Computed values

Calculations on SiPNCl$_{6}$ in C2/m with r2SCAN+D4 yield a formation energy of -1.1 eV/atom.